Simulation summary

At the r2SCAN+rVV10 level, polar orthorhombic (Pca21) ZrO₂ with 6.25% Ge on the cation sites, the dopants filling adjacent cation planes in turn, normal to the b axis (Zr₃₀Ge₂O₆₄ periodic cell, no epitaxial constraint, relaxed lattice) shows a mean Born effective charge of Ge of 4.28 e, a mean Born effective charge of Zr of 5.37 e and a mean Born effective charge of O of -2.65 e.

According to r2SCAN+rVV10, germanium-doped Hf₀.₅Zr₀.₅O₂ in the polar Pca2_1 phase, Ge on 6.25% of cation sites ((001) epitaxial film, 0% biaxial strain, alloy modeled by one Hf₁₅Zr₁₅Ge₂O₆₄ SQS) has a mean Born effective charge of Ge of 4.43 e, a mean Born effective charge of Hf of 5.24 e, a mean Born effective charge of Zr of 5.31 e and a mean Born effective charge of O of -2.61 e.

At the r2SCAN+rVV10 level, polar orthorhombic (Pca21) ZrO2 with Ge on 12.5% of the cation sites, with the dopants clustered on neighbouring sites (stress-free, Zr28Ge4O64 cell) shows a mean Born effective charge of Ge of 4.53 e, a mean Born effective charge of Zr of 5.35 e and a mean Born effective charge of O of -2.62 e.

According to r2SCAN+rVV10, monoclinic (P21/c) ZrO2 with Ge on 3.12% of the cation sites and Ti on 3.12% of the cation sites (stress-free, one quasi-random Zr30GeTiO64 cell) has a mean Born effective charge of Ge of 4.50 e, a mean Born effective charge of Zr of 5.31 e, a mean Born effective charge of Ti of 5.19 e and a mean Born effective charge of O of -2.64 e.

According to r2SCAN+rVV10, germanium-doped ZrO₂, monoclinic P21/c polymorph, 6.25% cation-site doping (fully relaxed Zr₃₀Ge₂O₆₄ supercell, one special quasi-random structure) has a mean Born effective charge of Ge of 4.47 e, a mean Born effective charge of Zr of 5.28 e and a mean Born effective charge of O of -2.62 e.